DFT results

When LaRh2Si2N (I4/mmm) is calculated with r2SCAN+SOC, the formation energy is -1.3 eV/atom. When Cs2SrCaCl6 (Fm-3m) is calculated with DFT (LDA), the formation energy is -2.5 eV/atom. We ran DFT (LDA) on Cs2Li4LaAcAs4 (C2/m) (remark: doubtful: it includes the strain energy of another functional's geometry) and found that its formation energy is -0.9 eV/atom. When CsIrSe2 (P63/mmc) is calculated with hybrid DFT (HSE06), the formation energy is -0.8 eV/atom. When TaWGe (P4/nmm) is calculated with DFT (r2SCAN), the formation energy is 0.0 eV/atom. When MgCd4Te2Se3 (P1) is calculated with PET-OMat-S (machine-learned potential), the formation energy is -0.7 eV/atom. We ran DFT (LDA) on Ag2Te (P212121) (remark: doubtful: it includes the strain energy of another functional's geometry) and found that its formation energy is 0.0 eV/atom. In experiments on Ag2Te (P21/c), the formation enthalpy is -0.124 eV/atom (298.15 K). We ran r2SCAN+SOC on LaScZn2 (P4/mmm) and found that its formation energy is -0.3 eV/atom. When Ge2NiF6 (P-3) is calculated with DFT (LDA) (remark: doubtful: it includes the strain energy of another functional's geometry), the formation energy is -1.9 eV/atom. We ran AM05 on Sc2Te2Se (Cc) and found that its formation energy is -1.3 eV/atom. When NaZnSO4F (C2/c) is calculated with BEEF-vdW, the formation energy is -1.8 eV/atom. We ran MACE-MPA-0 (machine-learned potential) on V3Mo3Sn2 (R32) and found that its formation energy is 0.0 eV/atom.